Computed values

wurtzite-stannite Cu₂MgSiS₄ by Boltzmann equation in r²SCAN -> ratio of coherence conductivity κc to total lattice thermal conductivity κL at 300 K (BTE with the r2SCAN functional) 3.71 %, κL,max/κL,min at 300 K (r2SCAN, BTE) 1.31, lowest directional κL at 300 K (r2SCAN) 4.09 W m-1 K-1, mean relative phonon linewidth at 300 K (BTE, r2SCAN) 2.70 %, BTE-calculated mean phonon thermal conductivity κph at 300 K using the r²SCAN functional 4.79 W m-1 K-1
Pb3GeO5 in P21 by Boltzmann equation in r²SCAN -> ratio of coherence conductivity κc to total lattice thermal conductivity κL at 300 K (BTE with the r2SCAN functional) 33.00 %, κL,max/κL,min at 300 K (r2SCAN, BTE) 1.24, lattice thermal conductivity along the least conductive direction at 300 K (BTE, r2SCAN) 0.81 W m-1 K-1, mean relative phonon linewidth at 300 K (r2SCAN) 6.4 %, isotropic average of the lattice thermal conductivity at 300 K at the r2SCAN level 0.88 W m-1 K-1
Mg₂OSe in Pmmn by Boltzmann equation in r²SCAN -> ratio of coherence conductivity κc to total lattice thermal conductivity κL at 300 K (BTE with the r2SCAN functional) 4.48 %, κL,max/κL,min at 300 K (r2SCAN, BTE) 1.98, lattice thermal conductivity along the least conductive direction at 300 K (BTE, r2SCAN) 5.61 W m-1 K-1, mean relative phonon linewidth at 300 K (BTE, r2SCAN) 2.01 %, BTE-calculated mean phonon thermal conductivity κph at 300 K using the r²SCAN functional 7.72 W m-1 K-1, isotropically averaged lattice contribution to the thermal conductivity for a crystallite size of 20 nm at 300 K (DFT, r2SCAN) 4.15 W m-1 K-1
CaSmAlO₄ (calcium samarium aluminum oxide) in I4mm by Boltzmann equation in r²SCAN -> ratio of coherence conductivity κc to total lattice thermal conductivity κL at 300 K (BTE with the r2SCAN functional) 8.75 %, κL,max/κL,min at 300 K (r2SCAN, BTE) 1.24, lowest directional κL at 300 K (r2SCAN) 5.93 W m-1 K-1, mean relative phonon linewidth at 300 K (BTE, r2SCAN) 3.47 %, BTE-calculated mean phonon thermal conductivity κph at 300 K using the r²SCAN functional 6.90 W m-1 K-1
Gd₂HgS₄ (gadolinium mercury sulfide) in Fd3̄m by Boltzmann equation in r²SCAN -> ratio of coherence conductivity κc to total lattice thermal conductivity κL at 300 K (BTE with the r2SCAN functional) 14.42 %, mean relative phonon linewidth at 300 K (BTE, r2SCAN) 3.92 %
lithium niobate-type magnesium titanate by Boltzmann equation in r²SCAN -> ratio of coherence conductivity κc to total lattice thermal conductivity κL at 300 K (BTE with the r2SCAN functional) 4.15 %, κL,max/κL,min at 300 K (r2SCAN, BTE) 1.03, lattice thermal conductivity along the least conductive direction at 300 K (BTE, r2SCAN) 12.27 W m-1 K-1, mean relative phonon linewidth at 300 K (BTE, r2SCAN) 1.30 %, isotropic average of the lattice thermal conductivity at 300 K at the r2SCAN level 12.5 W m-1 K-1; vs observed: MgTiO3 (R-3): thermal conductivity 6.7 W/(m K) (ceramic, 298 K, 1.7% porosity)
K₂ZnSnTe₄ (potassium zinc tin telluride) in I4̄2m by Boltzmann equation in r²SCAN+rVV10 -> ratio of coherence conductivity κc to total lattice thermal conductivity κL at 300 K (BTE with the r2SCAN functional) 4.40 %, κL,max/κL,min at 300 K (r2SCAN, BTE) 2.51, lattice thermal conductivity along the least conductive direction at 300 K (BTE, r2SCAN) 1.02 W m-1 K-1, mean relative phonon linewidth at 300 K (BTE, r2SCAN) 2.25 %, BTE-calculated mean phonon thermal conductivity κph at 300 K using the r²SCAN functional 1.54 W m-1 K-1
Ba₃SbBO₃ in P6₃/mmc by Boltzmann equation in r²SCAN+rVV10 -> ratio of coherence conductivity κc to total lattice thermal conductivity κL at 300 K (BTE with the r2SCAN functional) 6.09 %, κL,max/κL,min at 300 K (r2SCAN, BTE) 1.15, lattice thermal conductivity along the least conductive direction at 300 K (BTE, r2SCAN) 1.89 W m-1 K-1, mean relative phonon linewidth at 300 K (BTE, r2SCAN) 2.95 %, BTE-calculated mean phonon thermal conductivity κph at 300 K using the r²SCAN functional 2.07 W m-1 K-1
HgGa₄Sb₄Te in R3m by Boltzmann equation in r²SCAN+rVV10 -> ratio of coherence conductivity κc to total lattice thermal conductivity κL at 300 K (BTE with the r2SCAN functional) 3.30 %, mode-averaged phonon linewidth normalized by frequency at 300 K in r2SCAN with van der Waals corrections 3.0 %
lithium arsenate in Pmn2₁ by Boltzmann equation in r²SCAN -> ratio of coherence conductivity κc to total lattice thermal conductivity κL at 300 K (BTE with the r2SCAN functional) 2.33 %, κL,max/κL,min at 300 K (r2SCAN, BTE) 1.56, lattice thermal conductivity along the least conductive direction at 300 K (BTE, r2SCAN) 12.23 W m-1 K-1, mean relative phonon linewidth at 300 K (BTE, r2SCAN) 1.10 %, isotropic average of the lattice thermal conductivity at 300 K at the r2SCAN level 15.6 W m-1 K-1
Te₄O₉ in R3̄ by Boltzmann equation in r²SCAN+rVV10 -> ratio of coherence conductivity κc to total lattice thermal conductivity κL at 300 K (BTE with the r2SCAN functional) 12.00 %, ratio of the largest to the smallest principal lattice thermal conductivity at 300 K in r2SCAN with van der Waals interactions 2.79, lattice thermal conductivity along the least conductive direction at 300 K (BTE, r2SCAN) 1.30 W m-1 K-1, mode-averaged phonon linewidth normalized by frequency at 300 K in r2SCAN with van der Waals corrections 2.0 %, BTE-calculated mean phonon thermal conductivity κph at 300 K using the r²SCAN functional 2.84 W m-1 K-1
Ba₂YGaTe₅ (barium yttrium gallium telluride) in Cmc2₁ by Boltzmann equation in r²SCAN+rVV10 -> ratio of coherence conductivity κc to total lattice thermal conductivity κL at 300 K (BTE with the r2SCAN functional) 7.73 %, κL,max/κL,min at 300 K (r2SCAN, BTE) 4.06, lattice thermal conductivity along the least conductive direction at 300 K (BTE, r2SCAN) 0.64 W m-1 K-1, mean relative phonon linewidth at 300 K (BTE, r2SCAN) 1.56 %, BTE-calculated mean phonon thermal conductivity κph at 300 K using the r²SCAN functional 1.38 W m-1 K-1, orientationally averaged lattice contribution to the thermal conductivity for a crystallite size of 50 nm at 300 K (vdW-corrected r2SCAN) 0.900 W m-1 K-1
pyrophanite (manganese titanate) in R3̄ by Boltzmann equation in r²SCAN -> ratio of coherence conductivity κc to total lattice thermal conductivity κL at 300 K (BTE with the r2SCAN functional) 6.28 %, mean relative phonon linewidth at 300 K (r2SCAN) 2.5 %
Mg3ZnS4 in P-43m by Boltzmann equation in r²SCAN -> ratio of coherence conductivity κc to total lattice thermal conductivity κL at 300 K (BTE with the r2SCAN functional) 1.53 %, κL,max/κL,min at 300 K (r2SCAN, BTE) 1.00, lattice thermal conductivity along the least conductive direction at 300 K (BTE, r2SCAN) 17.73 W m-1 K-1, mean relative phonon linewidth at 300 K (BTE, r2SCAN) 0.77 %, isotropic average of the lattice thermal conductivity at 300 K at the r2SCAN level 17.73 W m-1 K-1
orthorhombic inverse perovskite Sr₃SiO by Boltzmann equation in r²SCAN -> ratio of coherence conductivity κc to total lattice thermal conductivity κL at 300 K (BTE with the r2SCAN functional) 12.45 %, r2SCAN anisotropy ratio (max/min) of the lattice thermal conductivity κL at 300 K 1.06, lowest directional κL at 300 K (r2SCAN) 2.59 W m-1 K-1, mean relative phonon linewidth at 300 K (r2SCAN) 2.9 %, BTE-calculated mean phonon thermal conductivity κph at 300 K using the r²SCAN functional 2.68 W m-1 K-1
Sr₅Bi₂O₂ (strontium bismuth oxide) in P4/mmm by Boltzmann equation in r²SCAN -> ratio of coherence conductivity κc to total lattice thermal conductivity κL at 300 K (BTE with the r2SCAN functional) 7.69 %, κL,max/κL,min at 300 K (r2SCAN, BTE) 1.18, lowest directional κL at 300 K (r2SCAN) 1.93 W m-1 K-1, mean relative phonon linewidth at 300 K (BTE, r2SCAN) 4.80 %, BTE-calculated mean phonon thermal conductivity κph at 300 K using the r²SCAN functional 2.16 W m-1 K-1